Computed values

LDA gives Hg1 Mg3 S2 Se4 Zn2 (P1) a calculated E_gap of 1.4 eV.